Calculated properties

With PET-OMat-S (machine-learned potential), we obtain for a freestanding sheet of Ge$_{2}$RhVTe$_{6}$ a formation enthalpy of -0.22 eV per atom.